DFT results

DFT-r2SCAN predicts that iridium at the gallium position (Ir_Ga) in GaP (net spin 1 μB at charge +1 and 0 μB at charge 0) (remark: the spin is unsure; such barriers missed their lab check, and real ones can be far lower) has an Eb (Marcus), hole capture, q = 0 of 0.10 eV.
DFT-r2SCAN gives gold at the aluminum position (Au_Al) in AlN (net spin 2 μB at charge +2 and 3 μB at charge +1) (remark: one charge would lose its carrier to a band; from an extrapolated curve; such barriers missed their lab check, and real ones can be far lower) an Eb (Marcus), hole capture, q = +1 of 0.32 eV.
HISS predicts that Sn on Al's site in α-Al2O3 (space group R-3c) (net spin 0 μB at charge +1 and 1 μB at charge 0) (remark: one charge is never the lowest (negative U); such barriers missed their lab check, and real ones can be far lower) has a Marcus barrier height for electron trapping at the defect with charge +1 of 0.05 eV.
DD-r2SCAN gives a silicon–hydrogen defect pair (Si_N–H_i) in beta-Si3N4 (on the N site with 3 Si neighbours at a mean 1.74 Å, net spin 1 μB at charge +1 and 0 μB at charge 0) (remark: one charge is never the lowest (negative U); such barriers missed their lab check, and real ones can be far lower) a Marcus barrier height for electron trapping at the defect with charge +1 of 2.45 eV and an Eb (Marcus), hole capture, q = 0 of 0.04 eV.
DFT-r2SCAN predicts that an oxygen monovacancy (V_O) in alpha-SnO (space group P4/nmm) (net spin 0 μB at charge +2 and 1 μB at charge +1) (remark: one charge is never the lowest (negative U); the carrier changes its orbital on the way; from an extrapolated curve; such barriers missed their lab check, and real ones can be far lower) has a Marcus barrier height for electron trapping at the defect with charge +2 of 0.04 eV and an Eb (Marcus), hole capture, q = +1 of 0.09 eV.
DFT-r2SCAN gives lanthanum at the calcium position (La_Ca) in α-CaF2 (net spin 1 μB at charge 0 and 0 μB at charge -1, in a metastable form at charge -1) (remark: one charge would lose its carrier to a band; from an extrapolated curve; such barriers missed their lab check, and real ones can be far lower) a Marcus barrier height for electron trapping at the defect with charge 0 of 0.41 eV.
DFT-HSE06 gives O on N's site next to a vacancy of Ga in wurtzite GaN (space group P63mc) (net spin 1 μB at charge +1 and 2 μB at charge 0) (remark: the spin is unsure; may be a broken-symmetry spin state; the carrier changes its orbital on the way; such barriers missed their lab check, and real ones can be far lower) an Eb (Marcus), hole capture, q = 0 of 0.05 eV.
HISS gives Pb on Zn's site in wurtzite ZnO (space group P63mc) (net spin 0 μB at charge +2 and 1 μB at charge +1) (remark: such barriers missed their lab check, and real ones can be far lower) a Marcus barrier height for electron trapping at the defect with charge +2 of 0.15 eV, a classical barrier to hole trapping by the defect in charge state +1, from configuration-coordinate curves of 0.09 eV and an Eb (Marcus), hole capture, q = +1 of 0.09 eV.
DD-r2SCAN predicts that O on C's site in C (space group Fd-3m) (net spin 1 μB at charge +1 and 0 μB at charge 0) (remark: the spin is unsure; may be a broken-symmetry spin state; other motions may carry the capture; the carrier changes its orbital on the way; such barriers missed their lab check, and real ones can be far lower) has an Eb (Marcus), hole capture, q = 0 of 0.31 eV.
DFT-HSE06 predicts that interstitial boron (B_i) in quartz (SiO2) (space group P3221) (net spin 1 μB at charge 0 and 0 μB at charge -1, in a metastable form at charge 0) (remark: one charge is never the lowest (negative U); other motions may carry the capture; one vibration describes it poorly; such barriers missed their lab check, and real ones can be far lower) has a Marcus barrier height for electron trapping at the defect with charge 0 of 0.44 eV.
DFT-HSE06 gives a nitrogen–nitrogen defect pair (N_C–N_i) in 4H-SiC (on the quasi-cubic site of C, net spin 1 μB at charge +1 and 0 μB at charge 0, in a metastable form at charge 0) (remark: it has rearranged away from the named sites; other motions may carry the capture; the carrier changes its orbital on the way; such barriers missed their lab check, and real ones can be far lower) a Marcus barrier height for electron trapping at the defect with charge +1 of 0.07 eV.
DFT-r2SCAN predicts that N on O's site in HfZrO4 (space group Pc) (on the O site with 2 Hf + 2 Zr neighbours at a mean 2.19 Å, net spin 1 μB at charge +4 and 0 μB at charge +3) (remark: it has rearranged away from the named sites; one charge is never the lowest (negative U); the host also self-traps holes; from an extrapolated curve; such barriers missed their lab check, and real ones can be far lower) has an Eb (Marcus), hole capture, q = +3 of 0.15 eV.
DFT-HSE06 predicts that gold at the titanium position (Au_Ti) in rutile TiO2 (space group P42/mnm) (net spin 1 μB at charge 0 and 0 μB at charge -1, in a metastable form at charge 0 and -1) (remark: one charge is never the lowest (negative U); depends on the cell's size; a lower state was found; such barriers missed their lab check, and real ones can be far lower) has a Marcus barrier height for electron trapping at the defect with charge 0 of 0.19 eV.
HISS gives Sb on Si's site next to interstitial Si in diamond cubic Si (space group Fd-3m) (net spin 0 μB at charge +3 and 1 μB at charge +2, in a metastable form at charge +2) (remark: the pair isn't bound at some charges; the carrier changes its orbital on the way; such barriers missed their lab check, and real ones can be far lower) a Marcus barrier height for electron trapping at the defect with charge +3 of 0.37 eV, a classical barrier to hole trapping by the defect in charge state +2, from configuration-coordinate curves of 0.00 eV and an Eb (Marcus), hole capture, q = +2 of 0.01 eV.
HISS gives a hydrogen–oxygen defect pair (H_i–O_i) in monoclinic Ga2O3 (net spin 1 μB at charge 0 and 0 μB at charge -1, in a metastable form at charge 0) (remark: one charge is never the lowest (negative U); the host also self-traps holes; such barriers missed their lab check, and real ones can be far lower) an Eb (Marcus), hole capture, q = -1 of 0.00 eV.
HISS gives palladium at the indium position (Pd_In) in InP (net spin 2 μB at charge -1 and 1 μB at charge -2) (remark: the spin is unsure; such barriers missed their lab check, and real ones can be far lower) a Marcus barrier height for electron trapping at the defect with charge -1 of 0.03 eV and an Eb (Marcus), hole capture, q = -2 of 2.17 eV.